Computed values

ordered ZnTe0.5Se0.5 (space group P-4m2) | SevenNet-0 (machine-learned potential) | energy of mixing from ZnTe and ZnSe in the F-43m structure 20.25 meV/atom